First-principles data

r2SCAN+D3(BJ) gives VBr3 (space group C2/m, #12) (lattice parameters set to VCl3 values) a computed bandgap energy of 0.00 eV. r2SCAN meta-GGA predicts that CaIn5O8 (space group F-43m, #216) (15 GPa) has a volume of 13.1 Å3/atom. PBEsol+D3 gives C6H4Br2O2Te (space group Pc, #7) a computed bandgap energy of 2.20 eV. PET-OMat-S (machine-learned potential) predicts that U2N2Te (space group I4/mmm) (+1.8% shear strain between [100] and [001]) has an E_strained − E_unstrained of 0.597 meV per atom and a tangential stress of 0.524 GPa.